Computed values

Calculations on Hf2VNi (space group P4/mmm) with MACE-MPA-0 (machine-learned potential) yield a heat of formation of -0.17 eV atom⁻¹.